First-principles data

dilute Sb in Cu (230 °C)
functional: PBEsol energies in the five-frequency model
solute diffusion activation energy: 1.72 eV